formula  case  method  remark  bond dissociation energy (BDE) at 0 K [eV]
gas-phase dissociation AlMe2(NSi2H6) → AlMe2 + NSi2H6  -  PBE0-D3(BJ)//ωB97X-D3(BJ)  not checked against measurements  4.75
gas-phase dissociation Rh(acac)(CO) → Rh(CO) + acac  acac: acetylacetonato  PBE0-D3(BJ)//ωB97X-D3(BJ)  not checked against measurements  3.42
gas-phase dissociation GeH(OMe)3 → GeH(OMe)2 + OCH3  -  ωB97M-V//ωB97X-D3(BJ)  not checked against measurements  3.82
the gas-phase dissociation IrHF3 → IrF3 + H  -  PBE0-D3(BJ)//ωB97X-D3(BJ)  not checked against measurements  2.44